DFT results

## reconstructed adsorbate-free β-Si3N4(0001), one impact of a neutral 35 eV Ar atom, along the surface normal, targeted 0.1 Å off the highest Si atom, path 0.10 Å from Si (0.6 Å below the top) and 1.66 Å from N (at the top), 0 K slab
r2SCAN molecular dynamics results
remark: one trajectory, not a mean
largest depth attained by Ar along the inward normal from the uppermost host atom (negative above it): -0.47 Å
minimum projectile–N distance along the trajectory: 1.99 Å
minimum projectile–Si distance along the trajectory: 1.41 Å
maximum Si recoil energy in the slab: 14.42 eV
maximum N recoil energy in the slab: 7.11 eV